{"compound": "Cd₂Li₂O₃", "space_group": "C2/m", "method": "AFQMC on cohesion (with the RPA's size correction)", "E_coh (AFQMC) [eV/atom]": 3.49, "correlation share of E_coh [%]": 45}
{"compound": "AgBaP", "space_group": "P6₃/mmc", "method": "AFQMC on cohesion (with the RPA's size correction)", "E_coh (AFQMC) [eV/atom]": 3.52, "correlation share of E_coh [%]": 50}
{"compound": "GeLi₂S₄Sn", "space_group": "I4̄2m", "method": "AFQMC on cohesion (with the RPA's size correction)", "E_coh (AFQMC) [eV/atom]": 3.759, "correlation share of E_coh [%]": 43}
{"compound": "wurtzite ZnO", "space_group": "P63mc", "lab value": "cohesive energy = 3.8 eV per atom (heat of atomization, solid oxide)", "method": "AFQMC on cohesion (with the RPA's size correction)", "E_coh (AFQMC) [eV/atom]": 3.82, "correlation share of E_coh [%]": 40}
{"compound": "Ba₂MoO₆Zn", "space_group": "Fm3̄m", "method": "AFQMC on cohesion (with the RPA's size correction)", "E_coh (AFQMC) [eV/atom]": 5.39, "correlation share of E_coh [%]": 47.8}
{"compound": "CdMgSe₂", "space_group": "P4̄m2", "method": "AFQMC on cohesion (with the RPA's size correction)", "E_coh (AFQMC) [eV/atom]": 3.085, "correlation share of E_coh [%]": 33}
{"compound": "Sr3SnS4", "space_group": "Cmmm", "method": "AFQMC on cohesion (with the RPA's size correction)", "E_coh (AFQMC) [eV/atom]": 4.53, "correlation share of E_coh [%]": 34}
{"compound": "spinel cadmium aluminate", "method": "AFQMC on cohesion (with the RPA's size correction)", "E_coh (AFQMC) [eV/atom]": 5.518, "correlation share of E_coh [%]": 34}
{"compound": "PtSe", "space_group": "P42/mmc", "method": "AFQMC on cohesion (with the RPA's size correction)", "E_coh (AFQMC) [eV/atom]": 4.65, "correlation share of E_coh [%]": 58}
{"compound": "o-phosphorus pentoxide", "lab value": "P4O10 (amorphous): cohesive energy = 1626.8 kcal/mol (atomization enthalpy at 298 K, thermochemical enthalpies)", "method": "AFQMC on cohesion (with the RPA's size correction)", "E_coh (AFQMC) [eV/atom]": 5.07, "correlation share of E_coh [%]": 42}
{"compound": "sodium peroxide", "space_group": "Immm", "method": "AFQMC on cohesion (with the RPA's size correction)", "E_coh (AFQMC) [eV/atom]": 3.17, "correlation share of E_coh [%]": 52.5}
{"compound": "bismuth oxide", "space_group": "P3̄m1", "lab value": "Bi2O3 (P21/c): cohesive energy = 1735.6 kJ/mol (298.15 K, enthalpy of atomisation at 298 K)", "method": "AFQMC on cohesion (with the RPA's size correction)", "E_coh (AFQMC) [eV/atom]": 3.88, "correlation share of E_coh [%]": 75}